First-principles data

1. Ta2Ga5Al (space group I-4m2), (114) facet: RPBE RPBE adsorption energy of C 2.39 eV
2. RhCu3H (space group P3m1), (0001) facet: RPBE (remark: relaxed again to a volume 12% larger than its try's) RPBE adsorption energy of C 2.69 eV
3. PrNiGe2 (space group Cmcm), (131) facet: RPBE RPBE adsorption energy of C 3.12 eV
4. YRh4B4 (space group P42/nmc), (001) surface: RPBE RPBE adsorption energy of C 2.02 eV